DFT results

At the HSE level, K2SnSe3 in P21/c shows a calculated band gap of 2.58 eV.
According to r²SCAN, Sc5Si3 in P63/mcm has a cell volume per atom of 19.6 A^3/atom.
According to r2SCAN+rVV10, In4AsTe3 in I4/mmm has a modulus of rigidity (G) of 25 GPa and a Young's modulus E of 65 GPa.
At the r2SCAN, against HSE06's band edges level, interstitial P in TbCuW2O8 in P-1 (remark: 4f levels left out) shows an acceptor transition level relative to the valence band maximum of 2.22 eV.
According to r²SCAN, YPt3Al2 in P63/mmc has a magnetization M of 0.00 μ_B/atom.
According to the study of a defect (r2SCAN, along one configuration coordinate), B incorporated on the Si sublattice (BSi) in MgBeSi2P4 in I-4 has a HR factor of the defect of 8.4 and a room-temperature spectral width of the acceptor emission of 0.37 eV.
According to r2SCAN+rVV10, BC18O2F15 in P-1 has a modulus of rigidity (G) of 4 GPa and a Young's modulus E of 11 GPa.
According to r2SCAN+rVV10, Sc2FeSi2 in C2/m has a magnetization M of 0.00 μ_B/atom.